Within HSE06, BiIn (space group #129) is found to have a calculated band gap with spin-orbit coupling of 0.00 eV.
Within r2SCAN, BiNaRh (space group #129) is found to have a calculated band gap with spin-orbit coupling of 0.00 eV.